[HSE06 hybrid DFT] InGa5N6 in C2, (100) surface, 9.7 Å film: nearest-neighbor distance averaged over all atoms = 1.918 Å, extent of the slab's atomic coordinates along the surface normal = 8.376 Å, minimum distance between any two atoms = 1.844 Å
[r2SCAN meta-GGA] (001)-oriented MgScZn3 surface in Cmcm, 4.3 Å film: nearest-neighbor distance averaged over all atoms = 2.682 Å, extent of the slab's atomic coordinates along the surface normal = 3.118 Å, minimum distance between any two atoms = 2.575 Å
[DFT (PBEsol)] CoCu2Al, (11-20) film, about 8 Å thick, with Ti for the outermost Al: nearest-neighbor distance averaged over all atoms = 2.341 Å, geometric thickness (center to center of the outermost atoms) = 7.035 Å, nearest-neighbour separation between a substitutional atom and the host film = 2.094 Å
[HSE06 hybrid DFT] calcium tungstate (CaWO4) in I41/a, (101) surface plane, 9.5 Å film: nearest-neighbor distance averaged over all atoms = 1.868 Å, extent of the slab's atomic coordinates along the surface normal = 8.541 Å, minimum distance between any two atoms = 1.752 Å
[HSE06 hybrid DFT] (010)-oriented monoclinic La2MnNiO6 surface, 10.8 Å film: nearest-neighbor distance averaged over all atoms = 1.983 Å, extent of the slab's atomic coordinates along the surface normal = 10.20 Å, minimum distance between any two atoms = 1.784 Å
[r2SCAN meta-GGA] (101)-oriented Ir4Nb5Rh surface in P4/mmm, 5.6 Å film: nearest-neighbor distance averaged over all atoms = 2.640 Å, extent of the slab's atomic coordinates along the surface normal = 4.840 Å, minimum distance between any two atoms = 2.601 Å
[HSE06 hybrid DFT] (100)-oriented CdHgS3Zn surface in P21, 12.0 Å film: nearest-neighbor distance averaged over all atoms = 2.397 Å, extent of the slab's atomic coordinates along the surface normal = 10.19 Å, minimum distance between any two atoms = 2.325 Å
[DFT (PBEsol)] (100)-oriented ordered InSe0.5S0.5 surface in P2/m, 13.9 Å film: nearest-neighbor distance averaged over all atoms = 2.588 Å, extent of the slab's atomic coordinates along the surface normal = 12.53 Å, minimum distance between any two atoms = 2.456 Å
[r2SCAN meta-GGA] Sc4Rh2Ga in R-3m, (0001) surface, 14.5 Å film: nearest-neighbor distance averaged over all atoms = 2.742 Å, extent of the slab's atomic coordinates along the surface normal = 12.95 Å, minimum distance between any two atoms = 2.723 Å
[r2SCAN meta-GGA] (100)-oriented CuRhTi6 surface in I4/mmm, 4.3 Å film: nearest-neighbor distance averaged over all atoms = 2.518 Å, extent of the slab's atomic coordinates along the surface normal = 2.192 Å, minimum distance between any two atoms = 2.423 Å
[r2SCAN meta-GGA] Fe2Co in I4/mmm, (110) surface, 9.9 Å film: nearest-neighbor distance averaged over all atoms = 2.413 Å, extent of the slab's atomic coordinates along the surface normal = 7.997 Å, minimum distance between any two atoms = 2.378 Å
[HSE06 hybrid DFT] (11-20)-oriented BaISbSr surface in R3m, 4.9 Å film: nearest-neighbor distance averaged over all atoms = 3.219 Å, extent of the slab's atomic coordinates along the surface normal = 2.493 Å, minimum distance between any two atoms = 3.155 Å
[HSE06+D3] Mo2SSe2Te in Cm, freestanding sheet, 2 layers: nearest-neighbor distance averaged over all atoms = 2.473 Å, geometric thickness (center to center of the outermost atoms) = 10.35 Å, mean layer spacing = 6.781 Å
[HSE06 hybrid DFT] LaMnSbO6 in P312, (11-20) surface, 10.2 Å film: nearest-neighbor distance averaged over all atoms = 1.923 Å, extent of the slab's atomic coordinates along the surface normal = 9.539 Å, minimum distance between any two atoms = 1.700 Å
[r2SCAN meta-GGA] (110)-oriented Al3CuRu surface in I4mm, 6.6 Å film: nearest-neighbor distance averaged over all atoms = 2.541 Å, extent of the slab's atomic coordinates along the surface normal = 4.613 Å, minimum distance between any two atoms = 2.463 Å
[DFT (PBEsol)] Au3Ag2CuIn2 in Cm, (010) surface, 4.5 Å film: nearest-neighbor distance averaged over all atoms = 2.671 Å, extent of the slab's atomic coordinates along the surface normal = 3.726 Å, minimum distance between any two atoms = 2.348 Å
[r2SCAN meta-GGA] (010)-oriented CNbV2 surface in Cmcm, 13.2 Å film: nearest-neighbor distance averaged over all atoms = 2.245 Å, extent of the slab's atomic coordinates along the surface normal = 12.19 Å, minimum distance between any two atoms = 2.175 Å
[r2SCAN meta-GGA] AgAl3 in P4/nmm, (110) surface, 4.1 Å film: nearest-neighbor distance averaged over all atoms = 2.810 Å, extent of the slab's atomic coordinates along the surface normal = 2.083 Å, minimum distance between any two atoms = 2.790 Å
[r2SCAN meta-GGA] (010)-oriented Cu2GaNi3 surface in Cmmm, 10.9 Å film: nearest-neighbor distance averaged over all atoms = 2.438 Å, extent of the slab's atomic coordinates along the surface normal = 9.126 Å, minimum distance between any two atoms = 2.397 Å
[r2SCAN meta-GGA] PdAgF4 in P21/c, (001) surface, 5.6 Å film: nearest-neighbor distance averaged over all atoms = 1.997 Å, extent of the slab's atomic coordinates along the surface normal = 4.180 Å, minimum distance between any two atoms = 1.949 Å
[HSE06 hybrid DFT] silver tetraiodomercurate (Ag2HgI4) in I-42m, (101) surface plane, 17.0 Å film: nearest-neighbor distance averaged over all atoms = 2.805 Å, extent of the slab's atomic coordinates along the surface normal = 16.38 Å, minimum distance between any two atoms = 2.755 Å
[r2SCAN meta-GGA] (110)-oriented NbRu3TaTi surface in P4mm, 6.5 Å film: nearest-neighbor distance averaged over all atoms = 2.645 Å, extent of the slab's atomic coordinates along the surface normal = 4.615 Å, minimum distance between any two atoms = 2.571 Å
[r2SCAN meta-GGA] (010)-oriented Au3In5Sn surface in Imm2, 13.9 Å film: nearest-neighbor distance averaged over all atoms = 2.835 Å, extent of the slab's atomic coordinates along the surface normal = 12.09 Å, minimum distance between any two atoms = 2.784 Å
[DFT (PBEsol)] (010)-oriented AgPt surface in Pmmn, 7.1 Å film: nearest-neighbor distance averaged over all atoms = 2.721 Å, extent of the slab's atomic coordinates along the surface normal = 4.949 Å, minimum distance between any two atoms = 2.663 Å
[r2SCAN meta-GGA] Sc2SbS in Pnma, (001) surface, 13.1 Å film: nearest-neighbor distance averaged over all atoms = 2.577 Å, extent of the slab's atomic coordinates along the surface normal = 12.20 Å, minimum distance between any two atoms = 2.371 Å
[DFT (PBEsol)] (100)-oriented CoP2U surface in P4/nmm, 7.3 Å film: nearest-neighbor distance averaged over all atoms = 2.409 Å, extent of the slab's atomic coordinates along the surface normal = 5.648 Å, minimum distance between any two atoms = 2.193 Å
[r2SCAN meta-GGA] (110)-oriented AlSbTi4 surface in C2/m, 10.2 Å film: nearest-neighbor distance averaged over all atoms = 2.730 Å, extent of the slab's atomic coordinates along the surface normal = 8.766 Å, minimum distance between any two atoms = 2.638 Å
[HSE06+D3] cadmium iodide (CdI2) in R-3m, freestanding sheet, 1 layer: nearest-neighbor distance averaged over all atoms = 3.005 Å, geometric thickness (center to center of the outermost atoms) = 3.430 Å, a-axis lattice constant = 4.273 Å
[r2SCAN meta-GGA] wurtzite BP in P63mc, (10-10) surface, 13.8 Å film: nearest-neighbor distance averaged over all atoms = 1.923 Å, extent of the slab's atomic coordinates along the surface normal = 11.98 Å, minimum distance between any two atoms = 1.823 Å
[r2SCAN meta-GGA] (101)-oriented Mg3Pd2Pt surface in P4/mmm, 11.5 Å film: nearest-neighbor distance averaged over all atoms = 2.675 Å, extent of the slab's atomic coordinates along the surface normal = 10.55 Å, minimum distance between any two atoms = 2.608 Å
[r2SCAN meta-GGA] Zr2Ti3N5 in Immm, (010) surface, 8.8 Å film: nearest-neighbor distance averaged over all atoms = 2.110 Å, extent of the slab's atomic coordinates along the surface normal = 6.894 Å, minimum distance between any two atoms = 2.024 Å
[HSE06 hybrid DFT] (11-20)-oriented O6PoPtSr surface in P312, 10.8 Å film: nearest-neighbor distance averaged over all atoms = 2.018 Å, extent of the slab's atomic coordinates along the surface normal = 10.05 Å, minimum distance between any two atoms = 1.843 Å